Crystal	Space group	System	Method	Remark	Result	experiment
Sr-Pd-Al compound SrPd2Al	P63/mmc	neutral Pd-on-Al antisite, 32-atom cell, from the pure elements	LAK	doubtful: it includes the strain energy of another functional's geometry	ΔE_f 1.03 eV	-
tungsten vanadium oxide WV2O6	P42/mnm	(100) surface plane, 4.6 Å film	HSE12s	-	computed energy gap 2.92 eV	-
Y2MnAsO8	I-4m2	(100) surface, 7.1 Å film	HSE06 hybrid DFT	-	total magnetic moment per atom 0.17 μ_B/atom	-
Ti-Cu-Al compound TiCu2Al	P4mm	-	LDA (VWN)	-	average DOS within approximately ±0.4 eV of the Fermi level 0.472 states/eV per atom	-
Mn2Rh6B	Fm-3m	(111) surface, 13.4 Å film	HSE06 hybrid DFT	-	average DOS within approximately ±0.2 eV of the Fermi level 0.436 states/eV per atom; spin polarization near E_F -0.14 %; maximum spin magnetic moment on a single atom 4.542 μB	-
BaAu2AlSn	P4/nmm	-	HSEsol	-	average DOS within approximately ±0.4 eV of the Fermi level 0.395 states/eV per atom	-
V-Mn-Ni-Ga compound V4Mn7NiGa4	P-43m	-	DFT (PBEsol)	doubtful	total magnetic moment per atom 0.34 μ_B/atom	-
ramsdellite TiO2	Pnma	substitutional H on the O site (site 2 of 2), 1 in 16	M06-2X	doubtful	computed largest E_g near the Fermi energy 3.649 eV; computed energy gap between occupied and unoccupied states 3.649 eV	undoped TiO2 (anatase, I41/amd): band gap = 3.2 eV (bulk value)
Ca-Pt-Sn compound Ca2Pt2Sn	Immm	-	DFT (PBEsol)	-	average DOS within approximately ±0.2 eV of the Fermi level 0.511 states/eV per atom; modulus of rigidity (Hill average) 37.67 GPa; E_Hill 98.85 GPa; Poisson's ratio ν_H in the Hill approximation 0.312; longitudinal wave velocity of the polycrystalline aggregate 3.945 km/s; polycrystalline transverse sound velocity 2.062 km/s	-
HfIrRhNi	Pmmm	neutral Ni-on-Ir antisite, 32-atom cell, from the pure elements	HSE06 hybrid DFT	doubtful: it includes the strain energy of another functional's geometry	ΔE_f 0.47 eV	-
rhombohedral KNbO3	R3m	Se substituting for Nb, 1 in 9	DFT (PBEsol)	-	energy of substitution 8.64 eV	-
Ag2 Ge1 S2 Se1	Cmc21	-	DFT (PBEsol)	doubtful: the gap is so narrow that the bands may be inverted	m_e* 0.07 mₑ	-